Within ωB97M-V/SMD//B3LYP-D4, the second transition state in the aqueous cleavage of the Si-Si bond of SiF3-SiH(SiH3)2 (a cluster model of silicon) by F⁻ (3 further explicit waters, etchant at 1 mol/L, associative path; at this point: Si-O forms) is found to have a Si-Si Wiberg bond order (bond to the leaving group) of 0.85, an intrinsic atomic orbital charge on the central Si of 1.71 e, an intrinsic atomic orbital charge on the leaving Si of -0.08 e and a Si-O Wiberg bond order (forming bond) of 0.11. Al-site Hf (Hf_Al) in Al2Au (Fm-3m, cubic) (element-rich limits at μ_i = μ_i(pure element) or where a vacancy formation energy reaches zero, other compounds neglected) was studied in PBEsol on r²SCAN geometries (remark: not checked against measurements), where its solution energy (Au-rich, Hf from bulk Hf) equals 0.05 eV and its solution energy (Al-rich, Hf from bulk Hf) equals 0.73 eV. A vacancy–Se defect pair (V_Ga–Se_As) in cubic GaAs (charge -1, spin 1/2, about Cs symmetry, nucleus: Se with 3 Ga at 2.48 Å, part of the defect, 3.8 Å from the atom with the most spin) was studied in DD-PBE0 on HSE06 geometries (remark: probably depends on the cell's size; the isotropic part lacks core polarization), where its isotropic ⁷⁷Se hyperfine coupling a equals -4.62 MHz and its axial ⁷⁷Se hyperfine coupling b (A∥ = a + 2b) equals 2.94 MHz. Within r²SCAN-D4 on a saddle from the learned potential OrbMol-v2, the gas-phase abstraction SiHCl3 + F → SiCl3 + HF (remark: not checked against measurements; DFT didn't confirm this saddle) is found to have a transition-state electronic energy relative to the separated reactants (doublet path) of -7.7 kJ/mol.